Task: estimate the CCSD(T)//ωB97X-D3(BJ) result for the oxidative addition RuCl2(CO)2(g) + HCl(g) → RuHCl3(CO)2(g) (remark: the same calculation in ωB97M-V missed its lab check on transition metals' reaction enthalpies).
Answer: ΔH$_{rxn}$ at 298 K 53.8 kJ mol⁻¹

Task: estimate the DFT-HSE06 result for one N atom replacing one O atom in amorphous Ga-Zn oxide (Ga:Zn atomic ratio 1:5) (mean over 5 sites with 4 Zn around the replaced O) (remark: a learned potential made the glass; not checked against measurements, and a related check on crystals missed).
Answer: (+1/−1) CTL above the VBM 1.39 eV

Task: estimate the DFT-r2SCAN result for an O atom (bonded to 2 Ga and 1 Zn; 3.15 Å from the defect) at interstitial H (charge +1; as a hydroxyl; nearest metals Ga at 2.3 Å, Ga at 2.4 Å, Zn at 2.6 Å, Zn at 2.6 Å and Ga at 2.9 Å) in InGaZnO$_{4}$ with an amorphous structure (remark: such values missed their lab check; a learned potential made the glass).
Answer: ¹⁷O quadrupole coupling C_Q (eQV_zz/h) -5.72 MHz and EFG tensor asymmetry 0.75

Q: What does ωB97M-V/SMD//B3LYP-D4 give for the intermediate in the aqueous oxidation of the Si-Si bond of Si(SiH3)2(OH)-SiH3 (a cluster model of silicon) by H2O2 with F⁻ (3 further explicit waters, etchant at 1 mol/L, its parts already together, multistep oxidation; at this point: with the bond whole)?
A: The Wiberg bond index of the Si–Si bond to the leaving group is 0.92, the q$_{IAO}$(central Si) is 0.45 e and the charge of the departing Si atom in the intrinsic atomic orbital basis is 0.51 e.

Q: What does r2SCAN+rVV10//PBE0-D3(BJ) give for the gas-phase reaction Rh(EtCp)(cod) → RhH(cod) + cyclo[C(CHCH3)CHCHCHCH] (cod: 1,5-cyclooctadiene) (remark: not checked against measurements)?
A: The enthalpy of reaction at 298 K is 316.5 kJ mol⁻¹.

Q: What does r2SCAN+rVV10 give for a 5-layer stack of MoS2 in AbA CaC BcB CaC AbA stacking (sites lettered from the bottom, anions in capitals) (remark: not checked against measurements)?
A: The conduction band edge at K with respect to the vacuum level above the slab is -4.499 eV, the CBM weight on layer 1 from the bottom is 0.00 %, the CBM weight on layer 2 from the bottom is 0.00 %, the CBM weight on layer 3 from the bottom is 100 %, the CBM weight on layer 4 from the bottom is 0.00 % and the CBM weight on layer 5 from the bottom is 0.00 %.

Q: What does DFT-r2SCAN give for H_i in a-In-Ga-Zn-O (In:Ga:Zn = 1:3:6) (charge -1, as a hydroxyl whose O is bonded to Zn at 1.96 Å, Zn at 2.02 Å, Zn at 2.30 Å, with the next O 1.82 Å from H) (remark: a learned potential made the glass; this method's wavenumbers just missed their lab check)?
A: The harmonic O–H bond-stretching wavenumber is 3505 cm^-1, the O–H bond length is 0.974 angstrom and the Bader net charge on hydrogen is 0.60 e.

Q: What does RPBE on rescaled rev-vdW-DF2 geometries give for atomic O on the ferromagnetic Ni(111) surface (2.1 O atoms/nm², most stable site) (remark: the same calculation in rev-vdW-DF2 missed its lab check on pure metals)?
A: The adsorption energy of O relative to H$_{2}$O(g) − H$_{2}$(g) (negative = exothermic) is 0.27 eV.